Simulation summary

Q: What does BEEF-vdW give for a (100) slab of CoPt3 [#139] (7.6 Å slab)?
A: The work function is 5.5 eV.